* α-cristobalite SiO2(101) surface with 4.9 single silanol groups per nm², band of the O-H stretch of OH bonded to Hf (the 2nd highest in wavenumber of 3 such; one mode per cell) at the reacting site before the step Hf-O-H* + SiMe3(NMe2) → Hf-O-SiMe3* + HNMe2 (earlier: HfCl4 binds at O-H and loses Cl as HCl, then H2O replaces the grafted group's Cl with OH, releasing HCl (three times)), 1.6 nm² cell: rev-vdW-DF2 (remark: such values missed their lab check in r2SCAN+rVV10) harm. freq. 3728 1/cm
* polar orthorhombic hafnium dioxide [Pca21, no. 29], scandium replacing hafnium neighboring a hydrogen interstitial defect, charge 0, C1 symmetry, local vibrational mode: the 3rd highest of 3, a bend or wag of H across its bond to O: PBEsol at r²SCAN's lattice (remark: may lie within the host's longitudinal optical band) harm. freq. 769 1/cm